B1 scandium monosulfide; HSEsol; density of states within about 0.2 eV of the Fermi level 0.402 states/eV per atom; mean Fermi velocity 9.541 10⁵ m/s